First-principles data

## Y8CuSe4S3 [R-3m]
r2SCAN results
shear modulus: 43.8 GPa
Young's modulus: 111 GPa
Poisson's ratio (μ): 0.27
density: 5.38 g cm⁻³
hydrostatic bulk modulus: 80.5 GPa
universal anisotropy index A^U: 1.3

## monoclinic Y₂O₂(CO₃) [C2/c]
r2SCAN results
E(VB) − E(VB−1): 0.00 eV